Calculated properties

* cubic GeTe (Fm-3m): HSE06 (remark: doubtful: the step to a band edge, which was taken from another method's bands, may not hold here) theoretical E_g^dir 0.372 eV